{"compound": "CuCo3", "space_group": "P4/mmm, tetragonal", "method": "DFT-LDA", "remark": "without LO-TO splitting", "top zone-centre optical mode [1/cm]": 282}
{"compound": "NdCsO2", "space_group": "R-3m, rhombohedral", "method": "SevenNet-0+D3(BJ) (machine-learned potential)", "remark": "without LO-TO splitting", "top zone-centre optical mode [1/cm]": 417}
{"compound": "KRb3Fr2H6", "space_group": "Cm, monoclinic", "method": "DFT (PBEsol)", "bulk modulus [GPa]": 12}
{"compound": "Al4SiGe3P4", "space_group": "Cm, monoclinic", "method": "AK13", "⟨ε∞⟩": 8.303, "n∞ (orientational average)": 2.881}
{"compound": "Pd2Ni", "space_group": "I4/mmm", "system": "+3% uniaxial strain along [001]", "method": "EAM (force field)", "strain energy [meV/atom]": 2.882, "axial stress under uniaxial loading (tensile positive) [GPa]": 2.363}
{"compound": "KHBr2", "space_group": "C2/c, monoclinic", "method": "r2SCAN meta-GGA", "remark": "doubtful", "hole conductivity effective mass (directional harmonic mean) [m_e]": 1.362}
{"compound": "ZnCdBe2Se4", "space_group": "P3m1, trigonal", "method": "GAM", "minimum optical phonon frequency ω_min at the Γ point (imaginary modes negative) [1/cm]": 36.69}
{"compound": "In2YCsBr6", "space_group": "R3, rhombohedral", "method": "WC", "hole conductivity effective mass (directional harmonic mean) [m_e]": 0.904, "isotropic shear modulus μ (Hill approximation) [GPa]": 2.03, "VRH Young's modulus [GPa]": 5.78, "elastic modulus C11 [GPa]": 19.01, "elastic modulus C12 [GPa]": 17.27}
{"compound": "AuLiO2", "space_group": "C2/m, monoclinic", "method": "r2SCAN meta-GGA", "absorption edge at α = 10 μm⁻¹ [eV]": 2.344, "reflectance at 589 nm [%]": 24.79, "RI at 589 nm": 2.983, "589 nm extinction coefficient": 0.048, "RI at 193 nm": 2.317, "193 nm extinction coefficient": 1.306}
{"compound": "Si4C3Ge", "space_group": "Pmm2, orthorhombic", "system": "pressure: 3 GPa", "method": "SevenNet-0 (machine-learned potential)", "remark": "without LO-TO splitting", "top zone-centre optical mode [1/cm]": 734}
{"compound": "Sn3ZrS6Se2", "space_group": "R-3m, rhombohedral", "method": "HSE06 hybrid DFT", "calculated direct band gap [eV]": 1.421}
{"compound": "SrMg2PtGe", "space_group": "I4mm", "method": "HSE06 hybrid DFT", "DOS near EF (about ±0.2 eV) [states/eV per atom]": 0.324}
{"compound": "ScBaTe3", "space_group": "C2/m, monoclinic", "method": "PET-OMat-S (machine-learned potential)", "remark": "doubtful: it relaxed to a cell whose proportions differ from the given one's by over 8%", "E_f [eV/atom]": -1.3}
{"compound": "TiHfGe2C4", "space_group": "P3m1, trigonal", "method": "PBEsol+DMFT", "largest long-lived d-shell local moment in the paramagnetic state [μ_B]": 0.033, "maximum instantaneous local moment of a d shell [μ_B]": 1.451}
{"compound": "Pd2NbTa", "space_group": "P4/mmm, tetragonal", "method": "HSE12s", "remark": "doubtful", "mean Fermi speed [10⁵ m/s]": 5.205}
{"compound": "Ga3Pd2La", "space_group": "P6/mmm, hexagonal", "system": "using the LaCu2Ga3 cell parameters", "method": "r2SCAN meta-GGA", "DOS near EF (about ±0.2 eV) [states/eV per atom]": 0.419, "free-carrier plasma energy averaged over all directions [eV]": 6.013, "intraband plasma frequency ωp (E ∥ ab) [eV]": 6.277, "ωp ∥ c [eV]": 5.448, "mean ρ0 × λ over crystal directions [10⁻¹⁶ Ω m²]": 10.92, "ρλ perpendicular to the c-axis [10⁻¹⁶ Ω m²]": 10.00}